Simulation summary

3C-SiC (space group F-43m), interstitial As, charge +1, 2 unpaired electrons, no free-carrier scattering, 1e20 defects/cm³ | HSE06 (partly with r2SCAN force constants) + T-matrix and Boltzmann transport (remark: the same calculation in r2SCAN missed its lab check on dopants that give free carriers; the defect's scattering is probably a little low; leaves out scattering by the defect's spin or reorientation; rough, as a distortion around the defect is nearly unstable) | mode-averaged phonon-defect scattering rate at ν = 2 THz 2.5 ns⁻¹ | mode-averaged phonon-defect scattering rate at ν = 3 THz 28 ns⁻¹ | mode-averaged phonon-defect scattering rate at ν = 4 THz 350 ns⁻¹ | mode-averaged phonon-defect scattering rate at ν = 6 THz 380 ns⁻¹ | mode-averaged phonon-defect scattering rate at ν = 8 THz 230 ns⁻¹ | mode-averaged phonon-defect scattering rate at ν = 12 THz 150 ns⁻¹